First-principles data

Within r²SCAN with semicore states, a Zn atom (bonded to 4 O at 1.93 to 2.05 Å) in a-InGaZnO (In:Ga:Zn = 3:1:1) (no defects, quench #7) (remark: such values missed their lab check; a learned potential made the glass) is found to have a ⁶⁷Zn C_Q of -20.8 MHz. InSb (space group F-43m) doped with 4.5×10²⁰ cm⁻³ Si occupying 3.12% of the Sb sublattice (ordered doping with neutral centers, lattice parameters constrained to undoped r2SCAN+rVV10 values, excluding spin-orbit coupling) was studied in TASK on r²SCAN geometries (remark: not checked against measurements), where its number of mobile holes per impurity atom equals 1. Within r²SCAN, Y(Hf)-Al(Zr) in ZrHfO₄ (space group Pc, No. 7) (polar orthorhombic, layer-by-layer Hf/Zr ordering on (001), defect charge 0) (remark: such values missed their lab check) is found to have an initial-state shift in O 1s core-electron binding energy (ΔCEBE) from its perfect-crystal value, for a single atom 3.0 Å from the defect center of -0.27 eV, an oxygen 1s initial-state core-level shift (CLS) in binding energy with respect to the pristine crystal, for the one atom with the lower value among 2 inequivalent types 3.2 Å from the center of the defect of -0.58 eV, an initial-state chemical shift of the oxygen 1s binding energy, referenced to the perfect lattice, for the atom with the higher value of 2 distinct kinds lying 3.2 Å from the centre of the defect of -0.24 eV, an initial-state shift in O 1s core-electron binding energy (ΔCEBE) from its perfect-crystal value, for a single atom 3.4 Å from the defect center of 0.31 eV, an initial-state shift in O 1s core-electron binding energy (ΔCEBE) from its perfect-crystal value, for a single atom 3.5 Å from the defect center of -0.10 eV and an initial-state shift in O 1s core-electron binding energy (ΔCEBE) from its perfect-crystal value, for a single atom 3.6 Å from the defect center of -0.36 eV. A Si atom (in C3H9Si; bonded to 3 C, and to Al of the surface) of the adsorbed product of the step SiHMe3 → SiMe3* + H* on clean (111) surface of aluminum (adsorption density 0.91 nm⁻²) was studied in PBEsol ΔSCF on r²SCAN+rVV10 geometries (remark: not checked against measurements; the product may have lower forms), where its core-level Si 2p3/2 binding-energy shift (relative to Si bonded to H and 3 C in gaseous SiHMe3, after adding the adsorbate-free surface's work function) equals -2.44 eV.